Q: What does WC give for CoPdAs (P4/nmm)?
A: The reflectance at 589 nm is 50.46 %, the real refractive index (589 nm) is 3.158, the k (589 nm) is 2.865, the real refractive index (193 nm) is 1.951 and the k (193 nm) is 1.981.

Task: estimate the MACE-MPA-0 (machine-learned potential) result for Ag3PTe4 (P-43m, #215).
Answer: VRH shear modulus G 9.15 GPa, VRH-averaged elastic modulus E 25.13 GPa, elastic tensor component C11 40.78 GPa, elastic tensor component C12 29.16 GPa, elastic tensor component C44 12.41 GPa and νH 0.373

Task: estimate the DFT-HSE06 result for Ni3Sb (Pm-3m, #221).
Answer: ΔHf -0.18 eV/atom
Experiment gives Ni3Sb (δ, Pmmn) a formation enthalpy of -75.3 kJ/mol.

Task: estimate the MACE-MPA-0 (machine-learned potential) result for TaWCo3Al3 (Pmm2, #25).
Answer: wavenumber of the lowest-lying optical phonon at the Brillouin zone centre (negative if imaginary) -26.71 cm-1

Task: estimate the DFT-PBEsol result for Cd2SnS3 (Immm, #71) (remark: without LO-TO splitting).
Answer: highest phonon wavenumber at q = 0 (without LO–TO splitting) 227 cm-1

Task: estimate the mBEEF result for Hf4C2GeZn (P-6m2, #187).
Answer: V/N 15.8 A^3/atom

Q: What does PET-OMAD-S (machine-learned potential) give for Sc2CuGa3 (P3m1, #156)?
A: The V/N is 16.7 A^3/atom.

Q: What does MACE-MPA-0 (machine-learned potential) give for Ta3WB4 (P-1, #2)?
A: The VRH shear modulus G is 206.7 GPa, the VRH-averaged elastic modulus E is 520.9 GPa, the highest Γ-point phonon frequency of the simulation cell is 625.0 cm-1, the relative energy vs. Cm ordering is 1.442 meV atom⁻¹, the νH is 0.260 and the aggregate compressional wave velocity VP is 6.661 km/s.

Task: estimate the PET-OMat-S (machine-learned potential) result for Fe3Co4Ni5 (Pmm2, #25).
Answer: V/N 11.0 A^3/atom

Q: What does DFT-HSE06 give for YBiO2Se (Cmcm, #63) (-1.2% equibiaxial strain in (100))?
A: The electron effective mass is 0.55 m₀.

Task: estimate the r2SCAN+rVV10 result for NbWSe5 (P21/m, #11).
Answer: lattice constant a 9.456 Å, unit-cell edge length b 3.446 Å, c-axis length 10.25 Å, crystallographic density Dx 7.239 g/cc, mean distance to the closest neighbouring atom 2.510 Å and lattice angle β of the conventional cell 112.7 °

Task: estimate the DFT-PBEsol result for Sn2Ge5Se3Te4 (Cm) (+2% biaxial strain in the (100) plane).
Answer: V/N 27.4 A^3/atom